Crystal	Space group	System	Theory	Remark	Result	experiment
tetragonal Ca5Ga	P4/mmm	-	vdW-DF3-opt2	-	DOS within ~0.2 eV of EF 1.004 states/eV per atom	-
tetragonal TaNb6	I4/mmm	-	GGA-PBEsol	-	DOS within ~0.2 eV of EF 1.490 states/eV per atom; G_Hill 34.34 GPa; VRH Young's modulus 97.04 GPa; single-crystal elastic constant C11 268.7 GPa; single-crystal elastic constant C12 147.0 GPa; single-crystal elastic constant C13 141.8 GPa	-
hexagonal Ti4InBiN2	P-6m2	-	GGA-PBEsol	-	DOS within ~0.2 eV of EF 0.651 states/eV per atom	-
La6CSb2	Fm-3m	(111) surface, 17.3 Å film	r2SCAN-L	-	DOS within ~0.2 eV of EF 1.315 states/eV per atom	-
tetragonal manganese aluminum	I41/amd	-	AM05	-	DOS within ~0.2 eV of EF 0.692 states/eV per atom; average band velocity magnitude at EF 3.234 10⁵ m/s; DOS spin polarization near EF -7.12 %; maximum local spin moment 2.658 μ_B	MnAl (τ, P4/mmm): ordered moment 1.94 μB (for Mn)
monoclinic TiCoSi	P21/m	(010) surface, 5.5 Å thick	HSE	-	DOS within ~0.2 eV of EF 0.525 states/eV per atom	-
rhombohedral BaPtGa2	R-3m	(11-20) surface, 8.6 Å thick	r2SCAN+SOC	-	DOS within ~0.2 eV of EF 0.772 states/eV per atom	-
Hf3Ir3GaGe2	P-62m	(10-10) surface, 5.6 Å film	HSE	-	DOS within ~0.2 eV of EF 0.456 states/eV per atom	-
V5MnRu6	Cmmm	(010) surface, 6.3 Å film	GGA-PBEsol	not the ground state	DOS within ~0.2 eV of EF 1.099 states/eV per atom; DOS spin polarization near EF 9.11 %; maximum local spin moment 2.861 μ_B	-
tetragonal PdAuAl4	P4/mmm	(101) surface, 3.4 Å thick	r2SCAN+D3(BJ)-ATM+SOC	doubtful	DOS within ~0.2 eV of EF 0.383 states/eV per atom	-
tetragonal CaPtPdGa2	P4/nmm	(100) surface, 6.1 Å thick	GGA-PBEsol	doubtful	DOS within ~0.2 eV of EF 0.390 states/eV per atom	-
Rb2TaCl6	Fm-3m	-	DFT-LDA	-	DOS within ~0.2 eV of EF 1.040 states/eV per atom	-
Ag5Al3	R3m	(11-20) surface, 5.8 Å film	HSE	-	DOS within ~0.2 eV of EF 0.214 states/eV per atom	-
orthorhombic Hf2Zr2CN	Cmmm	(100) surface, 3.8 Å thick	HSE	-	DOS within ~0.2 eV of EF 0.733 states/eV per atom	-
cubic LaPt	Fm-3m	(110) surface, 4.2 Å thick	r²SCAN	-	DOS within ~0.2 eV of EF 0.924 states/eV per atom	-
La3Y2Au3	-	slab cut parallel to the (001) plane, roughly 11 angstroms thick, using the ordered phase's crystallographic axes	GGA-PBEsol	-	DOS within ~0.2 eV of EF 1.435 states/eV per atom	-